Computed values

With DFT (r2SCAN), we obtain for orthorhombic Au₁₄CuPt in No. 38 a distance between the nearest copper and gold atoms of 2.81 Å, a distance between the nearest platinum and gold atoms of 2.83 Å and a nearest-neighbour Au–Au distance of 2.84 Å.